| Formula | Space group | System | Functional | Remark | Result |
|---|---|---|---|---|---|
| a-InGaZnO (In:Ga:Zn = 5:1:6) | - | Zn atom (bonded to 5 O at 1.98 to 2.38 Å), pristine, quenched model 1 | LAK on r²SCAN geometries | such values missed their lab check; a learned potential made the glass | ⁶⁷Zn NQCC (C_Q) 18.9 MHz |
| the aqueous cleavage of the Si-H bond of Si(GeH3)F2-H (a cluster model of SiGe) by water | - | 3 further explicit waters, in pure water, associative path | LC-ωPBE-D3(BJ)/SMD//B3LYP-D4 | this method missed its lab check | effective activation Gibbs energy at 25 °C (maximum rise above the lowest preceding minimum, reactants included) 66.9 kJ/mol; log10 k (Eyring, per bond, k in s⁻¹, 25 °C, pure water) 1.1 |
| unsupported 4-cation-layer (010) slab cleaved from ferroelectric o-Hf₀.₅Zr₀.₅O₂ (Pca21) | - | polar c axis, alternating Hf/Zr planes, 2 × (O → 2 F) per 27 Å² surface cell on each side | one-shot HSE06 on r²SCAN+rVV10 orbitals and geometries | this method missed its lab check; it may have no barrier to the lower form; only metastable; the k-mesh can miss a band edge | ionisation energy from the bulk band edge (face with the higher vacuum level) 10.72 eV; ionization energy (IE) from the bulk VBM to the lower of the two faces' vacuum levels 8.62 eV |
| fluorinated rutile TiO₂(110) surface with 5.2 terminal and 5.2 bridging F atoms per nm² | - | etch step *TiF2 + HF(g) → *TiF2-F + H (on 1 O) (HF splitting its H-F bond), initial-state bond distances from one Ti at the site: 1.86, 1.90, 1.90 and 2.02 Å to O, 1.97 and 1.97 Å to F, surface cell of 1.15 nm² | r²SCAN+rVV10 | sensitive to the slab's thickness; the surface is metastable, as it has a lower form | interatomic Ti-F distance in the activated complex (bond made by the reaction) 2.01 angstrom; F-H separation at the saddle point (bond broken in the reaction) 1.21 angstrom; lower bound on the imaginary-mode wavenumber of the transition state 549 cm⁻¹ |
| bond-breaking step that turns adsorbed C₂H₅ into adsorbed C₂H₄ plus hydrogen adatom on Al/Ir-terminated IrAl(110) | - | - | harmonic transition-state theory on r²SCAN+rVV10//rev-vdW-DF2 | the same calculation in rev-vdW-DF2 missed its lab check on barriers | log10 of the forward rate constant in s⁻¹ at 200 °C 8.2; log10 of the forward rate constant in s⁻¹ at 300 °C 8.9; log10 of the forward rate constant in s⁻¹ at 400 °C 9.4; log10 k_b (s⁻¹ per site, unit coverages) at 300 °C 1.1 |
| gas-phase DI channel e⁻ + SnH₂ → 2e⁻ + SnH⁺ + H | - | - | r²SCAN-D4//ωB97X-D3(BJ) | not checked against measurements | 0 K thermochemical threshold energy 9.99 eV |
| amorphous In-Ga-Zn oxide (In:Ga:Zn = 4:1:1) | - | O atom (bonded to 1 In, 1 Ga and 2 Zn; 3.80 Å from the defect) at an O vacancy holding one H (charge +1; as H on metal; the missing O was bonded to 2 In, 1 Ga and 1 Zn; nearest metals In at 2.1 Å, Ga at 2.1 Å, In at 2.2 Å, Zn at 2.4 Å and Zn at 3.4 Å) | r2SCAN | such values missed their lab check; a learned potential made the glass | ¹⁷O NMR quadrupolar coupling parameter C_Q 2.25 MHz; quadrupolar asymmetry parameter η_Q 0.15 |
| thiophene adsorbed on amorphous Si2N2O with 1.7 NH2, 3.4 OH and 3.4 NH per nm² | - | adsorbed without dissociation, 0.85/nm² | r²SCAN+rVV10 | not checked against measurements; one small patch, and a learned potential made the glass; the surface is metastable, as it has a lower form | energy of adsorption, negative when adsorption is favorable -0.52 eV |
| gaseous PCl2(OtBu)⁻ | - | doublet, anion of: (tert-butoxy)dichlorophosphine | ωB97X-D3(BJ) | - | net spin population on the t-butoxy moiety from Hirshfeld partitioning 0.13 |
| a-InGaO (In:Ga = 3:1) | - | In atom (bonded to 6 O; to 5 O without the defect; 2.66 Å from the defect) at interstitial H (charge +1; as a hydroxyl; nearest metals In at 2.5 Å, In at 2.7 Å, In at 2.7 Å, In at 2.9 Å and In at 3.2 Å) | r2SCAN | such values missed their lab check, which had only other elements; a learned potential made the glass | C_Q(¹¹⁵In) 187 MHz; quadrupolar asymmetry parameter η_Q 0.11 |
| Rh | Fm-3m | adsorbed atomic O on the (111) surface, unreconstructed, with the A step (close-packed, with a square microfacet), on the vicinal (557) surface with terraces 13.1 Å wide, one O per 8.0 Å of step, with O at the step, in an hcp hollow, bonded to 2 Rh of the step's edge and 1 Rh of the terrace | PBEsol | converged only to about 0.04 eV | work function minus that of the bare surface 0.22 eV |
| fcc Cu(111) / D022 Al3Ta(112) junction | - | bottom-to-top order, 15:3 surface-cell match, maximum strain 2.4%, 11° twist between close-packed rows of successive crystals | r2SCAN | this method missed its lab check; an idealized interface | work of adhesion between the lower Cu and the upper Al₃Ta 2.91 J/m^2 |
| tricarbonyl(2,3-dimethylbutadiene)ruthenium adsorbed on TiN(111), with a full layer of O in the places of the next N, and H on one O in three | - | adsorbed without dissociation, 1.08/nm² | r²SCAN+rVV10 | an idealized termination | surface deformation energy 0.02 eV; energy cost of distorting the adsorbate from its free geometry to its adsorbed geometry 0.01 eV; E_int between the deformed adsorbate and surface -0.86 eV; non-local dispersion part of the adsorption energy -0.54 eV |
| amorphous HfO₂ with 6.7 OH/nm² | - | reaction O-[C3H9Si]* + Hf(NMe2)4 → O-Hf(NMe2)3* + [C3H9Si]NMe2 (Hf(NMe2)4 = tetrakis(dimethylamido)hafnium) at a full inhibitor layer of (diethylamino)trimethylsilane (bound by SiMe3(NEt2) + H* → SiC3H9* + C4H11N; 2.5 per nm²), less one molecule per cell,, lateral cell area 1.19 nm², under 10 Pa of gas | transition-state theory on r²SCAN+rVV10 | not checked against measurements; an unconfirmed saddle; one patch of a glass that a learned potential made; other bonds change too; with estimated vibrations | log10(r_net / s⁻¹) per site at 150 °C, competing reactions neglected -13.7; log10(r_net / s⁻¹) per site at 250 °C, competing reactions neglected -12.6; log10(r_net / s⁻¹) per site at 350 °C, competing reactions neglected -11.8 |
| amorphous In-Zn oxide (In:Zn = 2:1) | - | Zn atom (neighbours O at 1.90, 1.97, 1.99 and 2.02 Å; nearest metal Zn at 2.78 Å; 2.25 Å from the defect) at an O vacancy (charge +2; the missing O was bonded to 3 In and 1 Zn; nearest metals In at 2.1 Å, In at 2.2 Å, Zn at 2.3 Å, In at 2.7 Å and Zn at 3.2 Å) | LAK ΔSCF on r²SCAN geometries | not checked against measurements; a learned potential made the glass; includes a lasting rearrangement of the glass; without the cell's charged background, about 0.2 eV higher per unit of positive charge | core-electron binding energy shift ΔCEBE of Zn 2p from the Zn mean in the defect-free film -0.23 eV |
| one H substituting for O in amorphous In-Ga-Zn oxide (In:Ga:Zn = 2:1:1) | - | averaged over 3 sites with neighbourhood 1 In + 2 Ga | HSE06 | a learned potential made the glass; not checked against measurements; leaves out levels buried in the valence band; some of its traps are shallow in r2SCAN, and may ionise in a larger cell | occupied Kohn–Sham defect level relative to the CBM, q = -1 -0.90 eV |